First-principles data

At the r2SCAN meta-GGA level, TaVW₁₄ (Cmmm) shows a ΔEf of 0.0 eV/atom. According to r2SCAN+rVV10, Bi2Se2S (Immm) has a VB1–VB2 splitting of 0.70 eV. At the r2SCAN meta-GGA level, Mg6In5Ga (C2/m) shows a mean Bader charge on magnesium atoms of 1.41 e, a mean Bader charge on indium atoms of -1.40 e and a mean Bader charge on gallium atoms of -1.49 e. At the r2SCAN+rVV10 level, Bi2ZnTiO6 (Cm) shows a shear modulus of 37.5 GPa, a Young's modulus E of 97.5 GPa, a Poisson's ratio ν of 0.30, a crystallographic density Dx of 7.69 g/cm^3, a hydrostatic bulk modulus of 69.6 GPa and a Ranganathan–Ostoja-Starzewski anisotropy index of 1.9. According to r2SCAN+rVV10, NbOCl₃ (P-42₁m) has an abs(CQ) for O of 0.958 MHz and a highest nuclear quadrupole resonance frequency of oxygen of 0.274 MHz. According to r2SCAN+rVV10, Ba6Bi3As (P21/c) has a VB1–VB2 splitting of 0.00 eV. At the r2SCAN meta-GGA level, SrSc₂Zn₉ (R-3m) shows an interband ε2 at 0.5 eV of 102, an interband ε2 at 0.75 eV of 65, an interband ε2 at 1 eV of 40, an interband ε2 at 1.25 eV of 27, an interband ε2 at 1.5 eV of 18 and an interband ε2 at 2 eV of 9.1. According to r2SCAN meta-GGA, Sn₇GeO₁₆ (Immm) has a conduction-band effective mass of 0.23 m₀. At the r2SCAN meta-GGA level, La3PtCu (C2/m) shows a Js of 0.051 T and a P(EF) of -5 %. At the r2SCAN meta-GGA level, Fr₂Na₃H₅ (C2/m) shows an electron DOS mass mde of 0.91 m₀, an effective DOS Nc (T = 300 K) of 2.2e+19 cm⁻³, a gap to the next-higher conduction band of 0.37 eV, an effective mass (holes) of 3.3 m₀, a DOS effective mass m*_DOS (holes) of 6.3 m₀ and a Nv at 300 K of 4e+20 cm⁻³. At the r2SCAN+rVV10 level, C₈H₆N₂O₅W (P-1) shows a minimum nitrogen–hydrogen bond distance d_min of 1.01 Å, a minimum carbon–hydrogen bond distance d_min of 1.09 Å, a minimum carbon–oxygen bond distance d_min of 1.15 Å, a minimum carbon–nitrogen bond distance d_min of 1.33 Å and a minimum tungsten–carbon bond distance d_min of 2.00 Å. According to r2SCAN meta-GGA, Tc₂As₃ (P-1) has a real part of the relative permittivity at 633 nm of 14 and an ε2 at 633 nm of 16. At the r2SCAN meta-GGA level, Sc2NiSi (Amm2) shows a lightness in the CIE L*a*b* color space of 77, a CIE a* of 3, a colour coordinate b* of 5 and a chroma in the CIE L*a*b* colour space of 6. At the r2SCAN meta-GGA level, Y₅IrZn₄ (P4/mmm) shows a small-sphere absorption in water over the 400–700 nm range of 18 μm²/μm³ and a small-sphere absorption in water over the 700–1350 nm range of 7.5 μm²/μm³. According to r2SCAN+U+rVV10, BiMn2Cl8 (P-1) has a net magnetic moment μ of 0.0 Bohr magnetons per atom. At the r2SCAN+SOC level, NaSrBi (P-62m) shows a spin splitting of the valence band of 0.00 meV and a spin splitting ΔCB of 0.00 meV. At the r2SCAN meta-GGA level, ScHf₂ZnN (P4/mmm) shows a N_3d(EF) of Sc in states/(eV·Sc atom) of 0.50, a N_5d(EF) of Hf in states/(eV·Hf atom) of 0.70, a N_3d(EF) of Zn in states/(eV·Zn atom) of 0.019 and a N_2p(EF) of N in states/(eV·N atom) of 0.043. At the r2SCAN+U level, BiMn₇O₁₂ (C2/m) shows an average Bader volume per Bi atom of 15.7 Å^3, an average Bader volume per Mn atom of 8.2 Å^3 and an average Bader volume per O atom of 11.3 Å^3. According to r2SCAN meta-GGA, NbSiP (I4/mmm) has an average Bader volume per Nb atom of 14.1 Å^3, an average Bader volume per Si atom of 14.6 Å^3 and an average Bader volume per P atom of 18.9 Å^3. According to r2SCAN meta-GGA, Ba₂GdRuO₆ (Fm-3m) has a ΔEf of -2.7 eV/atom. According to r2SCAN+rVV10, K₃Ca₂USe₆ (C2/m) has an energy above the ground-state hull of 0.0 meV atom⁻¹, an E_coh of 4.26 eV/atom, a crystallographic density Dx of 4.33 g/cm^3 and a heat of formation with spin-orbit effects included of -1.820 eV/atom. At the r2SCAN meta-GGA level, Na5YbNbP4 (Cc) shows a ΔEf of -0.8 eV/atom. At the r2SCAN meta-GGA level, Hf₃Zr₇Ga₃Sb₃ (P-62m) shows an interband ε2 at 3 eV of 11 and an interband ε2 at 5 eV of 11. At the r2SCAN meta-GGA level, Ir₂Pd₃ (R-3m) shows a reflectivity (450 nm) of 72 %, a reflectivity (550 nm) of 76 %, a reflectivity (633 nm) of 78 % and a reflectivity (650 nm) of 79 %.